Within transition-state theory on rev-vdW-DF2//r2SCAN+rVV10, the reaction [C6H5N]H* + HfCl4 → [C6H5N]HfCl3* + HCl at a full inhibitor layer of aniline (bound by aniline → C6H6N* + H*; 1.7 per nm²), less one molecule per cell, on HfO₂ (amorphous, bare surface) (surface cell area 1.19 nm², p = 10 Pa) (remark: not checked against measurements; from a constrained structure, not a true saddle; one patch of a glass that a learned potential made; the reference layer relaxed to a lower form; the true top may be higher; with estimated vibrations) is found to have a log10(net TOF / s⁻¹) at 150 °C, without competing reactions of -7.7, a log10(net TOF / s⁻¹) at 250 °C, without competing reactions of -3.7 and a log10(net TOF / s⁻¹) at 350 °C, without competing reactions of -1.0.

Tricarbonyl(cycloheptatriene)molybdenum adsorbed on a full inhibitor layer of ethanol (bound by EtOH → C2H5O* + ½ H2; 6.7 per nm²), less one molecule per cell, on W(110) (clean surface) (1.48 nm² of surface per supercell) was studied in r2SCAN+rVV10 (remark: it binds more strongly between the inhibitors; the reference layer relaxed to a lower form), where its nearest-neighbour distance from the molecule's O to inhibitor H equals 2.53 Å, its height of the precursor Mo atom above the topmost heavy atom of the undisturbed layer equals 3.2 Å and its net molecular charge in the adsorbed state (Bader partitioning) equals -0.30 e.